When an O atom (neighbours Ga at 1.80 Å (which has 4 O), Zn at 1.91 Å (2 O), In at 2.12 Å (5 O); 3.22 Å from the defect) at an O vacancy (charge 0; the missing O was bonded to 2 In, 1 Ga and 1 Zn; nearest metals Ga at 1.6 Å, Zn at 1.7 Å, In at 2.5 Å, In at 3.2 Å and Ga at 3.8 Å) in amorphous InGaZnO4 of low density (5.24 g/cm³) is calculated with LAK with a full core hole on r2SCAN geometries (remark: such values missed their lab check; a learned potential made the glass), the shift in the O K-edge absorption threshold with respect to the same atom without the defect is -0.46 eV and the shift in the center of gravity of the O K-edge absorption relative to the same atom without the defect is 0.19 eV.

We ran r2SCAN with a full core hole on an O atom (neighbours Ga at 1.93 Å (which has 4 O), Ga at 1.94 Å (4 O), In at 2.33 Å (5 O), In at 2.41 Å (5 O); 2.8 Å from the defect) at an O vacancy (charge +2; the missing O was bonded to 3 Ga; nearest metals Ga at 1.7 Å, Ga at 2.3 Å, Ga at 2.3 Å, Ga at 3.4 Å and Ga at 3.6 Å) in amorphous 1:4:1 indium-gallium-zinc oxide (remark: such values missed their lab check; a learned potential made the glass) and found that its shift in the O K-edge absorption threshold with respect to the same atom without the defect is -0.40 eV and its shift in the center of gravity of the O K-edge absorption relative to the same atom without the defect is -0.44 eV.

When an O atom (of a hydroxyl; neighbours Ga at 2.03 Å (which has 5 O), Ga at 2.05 Å (6 O), Ga at 2.28 Å (6 O); H at 0.978 Å; 0.98 Å from the defect) at interstitial H (charge +1; as a hydroxyl; nearest metals Ga at 2.4 Å, Ga at 2.5 Å, In at 2.7 Å, Ga at 2.9 Å and Ga at 3.0 Å) in amorphous 2:3:1 indium-gallium-zinc oxide is calculated with r2SCAN with half a core hole (remark: such values missed their lab check; a learned potential made the glass), the shift in the O K-edge absorption threshold with respect to the same atom without the defect is 1.99 eV and the shift in the center of gravity of the O K-edge absorption relative to the same atom without the defect is 0.89 eV.